When an isolated P impurity in ZrCuSiAs [P4/nmm, tetragonal] is calculated with r2SCAN (remark: it replaces As; with a chemical potential of -0.36 eV for the replaced atom), the solution energy E_sol (elemental solute reference) is -0.75 eV. When Si on B's site in SnB4O7 [Pmn21] (site 4b at 0.12 0.67 0.45, in the growth that favours it most) is calculated with r2SCAN with HSE06 band edges, the midgap formation energy is 1.81 eV. When interstitial O in indium formate [P63, hexagonal] is calculated with r2SCAN+rVV10 with HSE06 band edges, the ZPL (e⁻ capture at q = 0) is 3.82 eV and the Franck–Condon shift for electron capture at charge 0 is 3.54 eV. We ran r2SCAN+rVV10 on PaO2Br [Cmcm] and found that its E_hull is 0.0 meV atom⁻¹, its cohesive energy per atom is 6.76 eV per atom, its mass density is 6.69 g/cm^3 and its formation energy with SOC is -3.279 eV per atom.